Computed values

HSE06 ΔSCF on r²SCAN+rVV10 geometries predicts that a surface As atom (bonded to 3 Ga, and to Si of the adsorbate; 0.3 Å below the adsorbate-free surface's top heavy atom) beside the adsorbed product of the step Si2Cl6 → SiCl3* + SiCl3* (SiCl3 = trichlorosilyl) on clean GaAs(110) surface (adsorbed at a surface density of 0.74 × 10¹⁴ per cm²) (remark: its lab check passed, but had no case like this; the product may have lower forms) has a core-level As 3d5/2 binding-energy shift (relative to the substrate's own line) of 0.76 eV.
HSE06 ΔSCF on r²SCAN+rVV10 geometries predicts that an As atom (bonded to 3 H, and to Ga of the surface) of intact adsorbed AsH3 on bare GaN(10-10) (coverage 1.01 per nm²) (remark: not checked against measurements) has a core-level As 3d5/2 binding-energy shift (relative to As bonded to 3 H in gaseous AsH3) of -0.34 eV.
r²SCAN ΔSCF on r²SCAN+rVV10 geometries gives an As atom (bonded to 3 H, and to Si of the surface) of intact adsorbed AsH3 on bare Si0.5Ge0.5(100), with buckled dimers (p(2×2)) (coverage 0.82 per nm²) (remark: not checked against measurements; one random arrangement of the alloy; at best metastable, as a reacted form is lower) a core-level As 3d5/2 binding-energy shift (relative to As bonded to 3 H in gaseous AsH3) of -0.46 eV, an initial-state part of the As 3d5/2 shift (relative to As bonded to 3 H in gaseous AsH3) of 2.43 eV and a final-state (screening) part of the As 3d5/2 shift (relative to As bonded to 3 H in gaseous AsH3) of -2.89 eV.